According to HSE06 (relaxed in HSE06), O-vacancy defect in an a-In-Ga-O film composition of In:Ga = 2:1 (atomic) (mean over sites) (remark: a learned potential made the glass; probably too shallow; leaves out levels buried in the valence band, so may be too shallow; some of its traps are shallow in r2SCAN, and may ionise in a larger cell) has a filled Kohn-Sham defect level relative to the conduction band minimum (charge 0) of -1.14 eV.

According to transition-state theory on r2SCAN+rVV10, the reaction [C4H9S]* + Hf(NMe2)4 → NMe2* + [C4H9S]Hf(NMe2)3 (Hf(NMe2)4 = tetrakis(dimethylamido)hafnium) at a full inhibitor layer of butanethiol (bound by BuSH → C4H9S* + H*; 5.1 per nm²), less one molecule per cell, on clean C54-TiSi2(001) (1.57 nm² cell, gas at 10 Pa) (remark: not checked against measurements; from a constrained structure, not a true saddle; the slab has a lower form; the true top may be higher; with estimated vibrations) has a Arrhenius activation energy of the reaction from the adsorbed state (250 °C) of 2.20 eV, a log10 of the prefactor of the reaction from the adsorbed state in s⁻¹ (250 °C) of 8.1, a log10 of the rate constant of the reaction from the adsorbed state in s⁻¹ (250 °C) of -13.1 and a log10 of the reaction probability per collision (250 °C) of -25.6.

At the RPBE//rev-vdW-DF2 level, surface decomposition of CH3C(C)N* to CH2C(C)N* + H* on the Al termination of Al3Ta(110) (remark: not checked against measurements) shows a reaction energy (each species adsorbed separately) of 0.97 eV.

At the LAK on r2SCAN geometries level, an O atom (neighbours Zn at 1.94 Å (which has 3 O), Zn at 1.96 Å (4 O), In at 2.16 Å (3 O), In at 2.17 Å (5 O); 2.89 Å from the defect) at an O vacancy holding one H (charge -1; as H on metal; the missing O was bonded to 3 In and 1 Zn; nearest metals Zn at 1.8 Å, In at 2.2 Å, In at 2.7 Å, In at 2.8 Å and In at 3.4 Å) in amorphous In-Ga-Zn oxide (In:Ga:Zn = 2:1:1) (remark: such values missed their lab check; a learned potential made the glass; it may ionize in a larger cell; metals trap two of the electrons, and in HSE06 such forms are almost never as stable as charge +1) shows a quadrupole coupling C_Q of ¹⁷O of 1.57 MHz and a field-gradient asymmetry η of 0.37.

According to r2SCAN+rVV10, barium-doped Hf0.75Zr0.25O2, monoclinic P21/c polymorph, 3.12% cation-site substitution, 1.56% of O sites vacant as compensation (stress-free, one quasi-random Hf23Zr8BaO63 cell) has a mean Bader charge of Ba of 1.53 e, a mean Bader charge of Hf of 2.72 e, a mean Bader charge of Zr of 2.68 e and a mean Bader charge of O of -1.36 e.

According to PBEsol ΔSCF on r2SCAN+rVV10 geometries, a C atom (in C2H6GaO3; bonded to 2 H, O and Ga) of the adsorbed product of the step O-GaMe2* + O3 → O-GaMe(CH2-OOOH)* (earlier: GaMe3 binds at O-H and loses Me as CH4) on α-cristobalite SiO2(101) with 4.9 single silanols per nm² (coverage 0.61 per nm²) (remark: its lab check passed, but had no case like this; the product may have lower forms) has a core-level C 1s binding energy (from the vacuum level of the adsorbate-free surface, calibrated to one measured line) of 290.80 eV.

According to r2SCAN with semicore states, an In atom (bonded to 6 O at 2.07 to 2.33 Å) in amorphous In-Zn oxide (In:Zn = 5:1) (defect-free, quenched sample 1) (remark: such values missed their lab check, which had only other elements; a learned potential made the glass) has a quadrupole coupling C_Q of ¹¹⁵In of 353 MHz.

At the HSE06//r2SCAN+rVV10 level, the reaction O(surface) + F2(g) → 2 F(surface) + 1/2 O2(g) on initially bare bixbyite In2O3(111), after replacing 3.4 O per nm² by 2 F each (1.78 nm² cell) (remark: not checked against measurements; a rebuilt layer, which a real surface needn't reach) shows a mean reaction energy (from zero up to this coverage) of -4.79 eV.

At the harmonic transition-state theory on RPBE//rev-vdW-DF2 level, the reaction Hhfac* → hfac* + H* on Cu(111) (Hhfac: hexafluoroacetylacetone (enol), hfac: hexafluoroacetylacetonate) (remark: the reactant is unbound in this method, so this means little) shows a log10 of the forward rate constant in s⁻¹ (200 °C) of 3.7, a log10 of the forward rate constant in s⁻¹ (300 °C) of 5.4 and a log10 of the forward rate constant in s⁻¹ (400 °C) of 6.6.

According to r²SCAN, the intrinsic I2 fault on the (0001) plane in CdS (space group P63mc) (under 3% compressive strain along the plane's normal, counting the work against that constant stress) (remark: not checked against measurements) has a fault energy of 15.5 mJ/m².

According to r2SCAN+rVV10, the reaction O-H* + O-Zr(NMe2)3* → (O)2Zr(NMe2)2* + HNMe2 (later ligand exchange; following O-H* + Zr(NMe2)4 → O-Zr(NMe2)3* + HNMe2; the grafted Zr is bonded to one O and one OH of the surface) on amorphous InGaZnO4 surface bearing 6.9 OH groups per nm² (1.16 nm² cell) (remark: not checked against measurements; may be largely strain; one patch of a glass that a learned potential made; other bonds change too) has a reaction energy (to the separated products) of 0.13 eV, a reaction energy (to the adsorbed products, before desorption) of -0.72 eV and a desorption energy of the gaseous product of 0.85 eV.

At the ωB97X-D3(BJ) level, gaseous ZnMe2 (name: dimethylzinc) shows a Zn-C distance (center to ligand) of 1.943 Å and a C-Zn-C angle of 180 degrees.

According to unimolecular rate theory on PBE0-D3(BJ), gaseous AlH3 (10 Pa in 100 Pa of N2) (remark: the same calculation in ωB97M-V missed its lab check on main-group rates) has a log10 of the total one-step unimolecular decomposition rate in s⁻¹ (100 °C) of -24.3, a log10 of the total one-step unimolecular decomposition rate in s⁻¹ (200 °C) of -16.9, a log10 of the total one-step unimolecular decomposition rate in s⁻¹ (300 °C) of -12.1, a log10 of the total one-step unimolecular decomposition rate in s⁻¹ (400 °C) of -8.8 and a temperature at which the total one-step unimolecular decomposition rate reaches 0.01 s⁻¹ of 775 °C.

At the r²SCAN level, an O atom (bonded to 1 In and 2 Ga; 2.04 Å from the defect) at interstitial H (charge -1; as a hydroxyl; nearest metals Ga at 2.5 Å, In at 2.7 Å, Ga at 3.2 Å, In at 3.2 Å and Ga at 3.5 Å) in a-InGaZnO (In:Ga:Zn = 2:2:1) (remark: such values missed their lab check; a learned potential made the glass; it may ionize in a larger cell; metals trap two of the electrons, and in HSE06 such forms are almost never as stable as charge +1; includes a lasting rearrangement of the glass) shows a quadrupole coupling C_Q of ¹⁷O of 3.51 MHz and a field-gradient asymmetry η of 0.49.

At the PBEsol ΔSCF on r2SCAN+rVV10 geometries level, a Cl atom (bonded to Zr, and to Al of the surface; Cl-Zr 2.62 Å, Cl-surface Al 2.27 Å; one of 2 alike) of intact adsorbed ZrCl4 on bare α-Al2O3 (0001) substrate (coverage 0.73 per nm²) (remark: not checked against measurements) shows a core-level Cl 2p3/2 binding-energy shift (relative to Cl bonded to Zr in gaseous ZrCl4) of -1.42 eV.

At the rev-vdW-DF2 level, SiH4 adsorbed on the Mo(110) surface precovered with 10.7 × 10^14 Si atoms/cm² (1.12 nm² cell) (remark: this method missed its lab check on clean surfaces; an adsorbed state may be short-lived; it may split as it lands; it binds differently on the clean surface) shows a change in adsorption energy from the clean surface (positive if weaker) of 2.20 eV.